## AlK₆O₃ in No. 2
DFT (r2SCAN) results
formation energy per atom: -1.48 eV atom⁻¹

## Sc3Ru4In in Im-3m
revTPSS results
formation energy per atom: -0.40 eV atom⁻¹